First-principles data

## LiNbIrAl [F-43m], (110) surface, 6.5 Å film
r²SCAN results
surface energy σ: 2.32 J/m²

## RuPtP [F-43m]
HSE06 results
remark: doubtful: it includes the strain energy of another functional's geometry
enthalpy of formation: -0.65 eV per atom

## Rh$_{2}$Pt [Pnma], (100)-oriented surface, film 5.4 angstroms in thickness
AM05 results
average DOS within approximately ±0.2 eV of the Fermi level: 2.297 states/eV per atom

## Pd5Se [P-1]
PET-OMat-S (machine-learned potential) results
bulk modulus: 145 GPa

## Mn$_{4}$GaAl [Cmmm], (100)-oriented surface, film 7.8 angstroms in thickness
HSE06 results
calculated electronic band gap: 0.00 eV

## La$_{2}$AgCu [P4/mmm], (110)-oriented surface, film 7.9 angstroms in thickness
HISS results
average DOS within approximately ±0.2 eV of the Fermi level: 0.805 states/eV per atom

## AuBi [Fm$\bar{3}$m], (110)-oriented surface, film 6.2 angstroms in thickness
SevenNet-l3i5 (machine-learned potential) results
surface energy σ: 0.51 J/m²

## In$_{4}$GaP$_{4}$Sb [Imm2], (010)-oriented surface, film 6.3 angstroms in thickness
r²SCAN results
conduction band minimum below the vacuum level: 4.68 eV

## Mg$_{3}$Co$_{4}$Si$_{4}$ [I$\bar{4}$3m], Cd at the Mg position, 1/12 substitution
r2SCAN+SOC results
substitutional energy: 0.87 eV

## Ti$_{4}$Ru$_{5}$Ge [P4/mmm], (101)-oriented surface, film 9.0 angstroms in thickness
HISS results
calculated electronic band gap: 0.00 eV

## MgCdS$_{2}$ [Cm], (010)-oriented surface, film 6.1 angstroms in thickness
LDA results
remark: doubtful: it includes the strain energy of another functional's geometry
surface energy σ: 0.73 J/m²

## La$_{2}$Rh$_{2}$Zn [C2/c]
r2SCAN+D3(BJ) results
average DOS within approximately ±0.2 eV of the Fermi level: 0.536 states/eV per atom

## Sn$_{4}$SSe$_{7}$ [Cm], nanosheet, 1 layer thick
HSE03 results
remark: doubtful
effective mass of electrons: 0.32 m0

## Sc2Zr3Zn2 [R3m], (11-20) surface, 4.8 Å film
PBEsol results
vacuum work function: 3.74 eV

## InGa5P6 [P2]
HSE06 results
calculated largest gap near E$_{F}$: 2.299 eV
calculated electronic gap between occupied and empty levels: 2.299 eV

## Na$_{2}$CrF$_{4}$ [P2$_{1}$/c]
r2SCAN+rVV10 results
maximum local spin moment: 3.277 Bohr magnetons

## Sc$_{5}$AlN$_{6}$ [P$\bar{3}$m1]
r²SCAN results
lattice parameter along the a axis: 3.135 angstrom
unit-cell parameter c: 15.31 angstrom

## K$_{2}$AgVCl$_{6}$ [P$\bar{3}$m1]
HSE06 results
net magnetic moment μ: 0.20 μB per atom

## NaAg2AsO4 [I-42m]
mTASK results
calculated largest gap near E$_{F}$: 2.118 eV
calculated electronic gap between occupied and empty levels: 2.118 eV

## Pd$_{2}$AgGa [P4/mmm], (110)-oriented surface, film 6.2 angstroms in thickness
LDA results
vacuum work function: 4.79 eV

## TaVMn$_{2}$Ir$_{2}$Al$_{2}$ [P$\bar{4}$m2]
optB88-vdW results
average DOS within approximately ±0.4 eV of the Fermi level: 0.302 states/eV per atom

## Ir$_{4}$Rh$_{4}$Ni [I4/mmm], (110)-oriented surface, film 11.3 angstroms in thickness
PBEsol results
vacuum work function: 5.34 eV

## In$_{2}$Ga$_{2}$SSe$_{3}$ [Pm], nanosheet, 2 ML
mTASK results
remark: doubtful
conduction band minimum below the vacuum level: 3.51 eV

## ScCu$_{2}$InO$_{4}$ [C2/m]
HSE06 results
calculated largest gap near E$_{F}$: 2.531 eV
calculated electronic gap between occupied and empty levels: 2.531 eV

## HfTa2TiO8 [Cm], F substituting for O (site 4 of 8), 1 in 24
r2SCAN+SOC results
average DOS within approximately ±0.4 eV of the Fermi level: 0.139 states/eV per atom

## V$_{5}$S$_{8}$ [C2/m], In at the vanadium position (site 3 of 3), 1/10 substitution
MACE-MPA-0 (machine-learned potential) results
substitutional energy: 2.31 eV

## MgNi$_{2}$In [P4/mmm]
AM05 results
average DOS within approximately ±0.4 eV of the Fermi level: 0.557 states/eV per atom

## ZrPtSe4 [C2/m]
HSEsol results
calculated smallest direct gap: 1.019 eV
m$_{h}$* (harmonic average over directions): 0.485 m0

## ScCo4Sn2Ge4 [I-42m], (001) surface, 4.1 Å film
r²SCAN results
average DOS within approximately ±0.2 eV of the Fermi level: 0.654 states/eV per atom

## Ni$_{3}$InSn$_{2}$ [P6/mmm], neutral In-site vacancy, pure-element reservoirs, 36-atom supercell
optB88-vdW results
remark: doubtful: it includes the strain energy of another functional's geometry
formation energy E$_{f}$: 2.07 eV

## Ni$_{5}$GaBi [P4/mmm]
r²SCAN results
average DOS within approximately ±0.4 eV of the Fermi level: 0.674 states/eV per atom

## Cd$_{3}$SSe$_{2}$ [P3m1], neutral Se-site vacancy (site 3 of 4), supercell size: 36 atoms
HSE06 results
calculated largest gap near E$_{F}$: 1.773 eV
calculated electronic gap between occupied and empty levels: 1.773 eV